| crystal | case | theory | remark | highest harmonic frequency [1/cm] |
|---|---|---|---|---|
| aqueous species Ca(C2H4O7P2)(H2O)4²⁻ | distorted pentagonal bipyramidal, singlet, ligand bound by 3 phosphoryl O, protonated at alcohol O; ligand, in any protonation state: 1-hydroxyethane-1,1-diphosphonate | B3LYP-D4/C-PCM with no outer waters | - | 3857 |
| [Ru(C2H4N4)(H2O)5]³⁺ in aqueous solution | octahedral, doublet, ligand bound by 1 ring N, protonated at ring N; ligand, in any protonation state: 3-amino-1,2,4-triazole | B3LYP-D4/C-PCM with no outer waters | - | 3788 |
| [Sb(NO3)(OH)2(H2O)2] dissolved in water | distorted square pyramidal, singlet, ligand bound by 1 O; ligand, in any protonation state: nitrate | B3LYP-D4/C-PCM with no outer waters | - | 3844 |
| aqueous [Ta(HPO4)(OH)4(H2O)]⁻ | octahedral, singlet, ligand bound by 1 phosphoryl O, protonated at phosphoryl O; ligand, in any protonation state: phosphate | B3LYP-D4/C-PCM with no outer waters | - | 3844 |
| [Ce(SO4)2(H2O)6]- (solvent: water) | tricapped trigonal prismatic, doublet, ligand bound by 3 sulfuryl O; ligand, in any protonation state: sulfate | B3LYP-D4/C-PCM with no outer waters | - | 3839 |
| [Ta(C6H4O2)(OH)3(H2O)] dissolved in water | distorted octahedral, singlet, ligand bound by 2 phenolic O; ligand, in any protonation state: catecholate | B3LYP-D4/C-PCM with no outer waters | - | 3829 |
| aqueous [CoF4(H2O)2]⁻ | octahedral, singlet | B3LYP-D4/C-PCM with no outer waters | - | 3778 |
| aqueous [In(C2H6O7P2)(H2O)4]⁺ ion | octahedral, singlet, ligand bound by 2 phosphoryl O, protonated at alcohol O and phosphoryl O ×2; ligand, in any protonation state: 1-hydroxyethane-1,1-diphosphonate | B3LYP-D4/C-PCM with no outer waters | - | 3788 |
| [Ni(NH2OH)2(H2O)4]²⁺ dissolved in water | octahedral, triplet, ligand bound by 2 amine N, protonated at O on N ×2; ligand, in any protonation state: hydroxylamine | B3LYP-D4/C-PCM with no outer waters | - | 3825 |
| aqueous [Ti(OH)4(H2O)2] | distorted octahedral, singlet | B3LYP-D4/C-PCM with no outer waters | - | 3840 |
| aqueous [WO2(HPO4)(H2PO4)(OH)(H2O)]²⁻ | distorted octahedral, singlet, ligand bound by 2 phosphoryl O, protonated at phosphoryl O ×3; ligand, in any protonation state: phosphate | B3LYP-D4/C-PCM with no outer waters | - | 3795 |
| aqueous [In(HPO4)(H2O)5]⁺ | octahedral, singlet, ligand bound by 1 phosphoryl O, protonated at phosphoryl O; ligand, in any protonation state: phosphate | B3LYP-D4/C-PCM with no outer waters | - | 3796 |
| aqueous [Pb(OH)(H2O)4]⁺ ion | roughly square pyramidal, singlet | B3LYP-D4/C-PCM with no outer waters | - | 3841 |
| C6H6O in an aqueous medium | singlet; ligand, in any protonation state: phenolate | B3LYP-D4/C-PCM with no outer waters | - | 3772 |
| aqueous [Ga(C2H3O2)(OH)(H2O)4]⁺ | octahedral, singlet, ligand bound by 1 carboxyl O; ligand, in any protonation state: acetate | B3LYP-D4/C-PCM with no outer waters | - | 3820 |
| [In(C2H8N2)2(H2O)2]³⁺ in aqueous solution | octahedral, singlet, ligand bound by 4 amine N; ligand, in any protonation state: ethylenediamine | B3LYP-D4/C-PCM with no outer waters | - | 3806 |
| [NiCl(OH)(H2O)4] dissolved in water | octahedral triplet, two unpaired electrons | B3LYP-D4/C-PCM with no outer waters | - | 3822 |
| aqueous species MoO3(C3H4O3)²⁻ | distorted trigonal bipyramidal, singlet, ligand bound by 1 alcohol O and 1 carboxyl O; ligand, in any protonation state: L-lactate | B3LYP-D4/C-PCM with no outer waters | - | 3130 |
| [MoCl(H2O)5]²⁺ dissolved in water | spin-3/2 octahedral complex | B3LYP-D4/C-PCM with no outer waters | - | 3790 |
| singly charged C6H10NO6 cation in the aqueous phase | singlet, protonated at amine N and carboxyl O ×3; ligand, in any protonation state: nitrilotriacetate | B3LYP-D4/C-PCM with no outer waters | - | 3684 |
| aqueous species IrCl5(H2O)²⁻ | S = 0 state in an octahedral environment | B3LYP-D4/C-PCM with no outer waters | - | 3737 |
| aqueous [MoOCl(OH)2(H2O)2] | distorted octahedral, doublet | B3LYP-D4/C-PCM with no outer waters | - | 3829 |
| aqueous species SnCl2(OH)2²⁻ | four-coordinate seesaw, total spin 0 | B3LYP-D4/C-PCM with no outer waters | - | 3752 |
| aqueous [B(H2PO4)(OH)2] | trigonal planar, singlet, ligand bound by 1 phosphoryl O, protonated at phosphoryl O ×2; ligand, in any protonation state: phosphate | B3LYP-D4/C-PCM with no outer waters | - | 3805 |
| [RuF3(OH)2(H2O)]- (solvent: water) | octahedral triplet, two unpaired electrons | B3LYP-D4/C-PCM with no outer waters | - | 3801 |
| [Mn(NH3)2(H2O)4]³⁺ in aqueous solution | octahedral geometry, quintet state | B3LYP-D4/C-PCM with no outer waters | - | 3814 |
| [Ru(C6H4O2)(OH)(H2O)3] dissolved in water | octahedral, doublet, ligand bound by 2 phenolic O; ligand, in any protonation state: catecholate | B3LYP-D4/C-PCM with no outer waters | - | 3806 |
| aqueous species WOF5(OH)²⁻ | pentagonal-bipyramidal geometry, singlet state | B3LYP-D4/C-PCM with no outer waters | - | 3783 |
| C4H5NO4²⁻ dissolved in water | singlet; ligand, in any protonation state: L-aspartate | B3LYP-D4/C-PCM with no outer waters | - | 3562 |
| [AsCl2(OH)] dissolved in water | singlet trigonal-pyramidal species | B3LYP-D4/C-PCM with no outer waters | - | 3715 |
| [Si(C6H4NO2)(OH)4]- (solvent: water) | octahedral, singlet, ligand bound by 1 carboxyl O and 1 ring N; ligand, in any protonation state: picolinate | B3LYP-D4/C-PCM with no outer waters | - | 3835 |
| [Fe(NH3)4(H2O)2]²⁺ dissolved in water | octahedral geometry, quintet state | B3LYP-D4/C-PCM with no outer waters | a species may have a lower form | 3837 |